First-principles data

compound	space group	functional	formation energy [eV/atom]
hexagonal Hg3Nb13N12	P-6m2	DFT (r2SCAN)	-0.94
Ta6PdTe	Cmcm	DFT (r2SCAN)	-0.14